First-principles data

## Ti8Si (C2/m, No. 12)
r2SCAN results
energy of formation: -0.1 eV per atom